P substituting for O in Sn2OF5 [C2/m] (1 in 4) was studied in AM05, where its total spin moment m_s of the cell equals 1 μB and its largest local magnetic moment (spin contribution) equals 0.722 μB. A (010) slab of RbTlCdSe₂ [C2/m] (8.8 Å thick) was studied in PET-OMat-S+D3(BJ) (machine-learned potential), where its surface energy equals 0.4 J/m².